{"compound": "Σ41 (540)[001] symmetric tilt grain boundary in fcc Au", "method": "r2SCAN + Landauer transport", "remark": "this method missed its lab check; may depend on the cell's size", "RA [fΩ m²]": 0.100, "average reflection probability R [%]": 8.26, "conductance per area from the Landauer formula [×10¹⁵ S/m²]": 0.8261}